First-principles data

We ran r²SCAN on ZnAu$_{2}$CdBa [F222] and found that its formation energy is -0.53 eV per atom. When Al$_{2}$CaAs$_{2}$ [R$\bar{3}$m] is calculated with r2SCAN+D4, the formation energy is -0.80 eV per atom. When ordered Ta$_{2}$CSi$_{0.5}$Ge$_{0.5}$ [P$\bar{6}$m2] is calculated with LDA, the formation energy is -0.58 eV per atom. We ran WC on AlNi$_{2}$Ca [R$\bar{3}$m] (remark: doubtful: it includes the strain energy of another functional's geometry) and found that its formation energy is -0.37 eV per atom. When In$_{3}$Fe [P4$_{2}$/mnm] is calculated with r²SCAN (remark: doubtful: a missing or small moment may come from starting with too little spin, or none), the formation energy is 0.14 eV per atom. We ran HSE06 on ordered Ba$_{0.5}$Sr$_{0.5}$AgGe$_{3}$ [Amm2] and found that its formation energy is -0.29 eV per atom. We ran TM on InZn$_{2}$AgSe$_{4}$ [I$\bar{4}$2m] and found that its formation energy is -0.45 eV per atom. When Ga$_{3}$AuNi$_{4}$ [P4/mmm] is calculated with HSE06 (remark: doubtful: it includes the strain energy of another functional's geometry), the formation energy is -0.33 eV per atom. When ordered Rb$_{0.5}$Na$_{0.5}$ZnP [P$\bar{3}$m1] is calculated with HSE06, the formation energy is -0.48 eV per atom. We ran r2SCAN+rVV10 on Zr$_{2}$Hf$_{2}$N$_{3}$ [I4/mmm] (remark: doubtful: it includes the strain energy of another functional's geometry) and found that its formation energy is -1.80 eV per atom. We ran MS1 on In4N2PAs [P3m1] and found that its formation energy is 0.13 eV per atom. When GaCdRhIr [F$\bar{4}$3m] is calculated with MS2 (remark: doubtful: it includes the strain energy of another functional's geometry), the formation energy is -0.24 eV per atom. We ran BEEF-vdW on ordered In$_{0.4}$Sc$_{0.4}$Al$_{0.2}$N [R3m] and found that its formation energy is -0.78 eV per atom. We ran HSE06 on LuAlO3 [P21/m] and found that its formation energy is -3.41 eV per atom. When RbCuSe [P-6m2] is calculated with r²SCAN, the formation energy is -0.79 eV per atom. When Zn$_{2}$In [I4/mmm] is calculated with PBEsol, the formation energy is 0.11 eV per atom.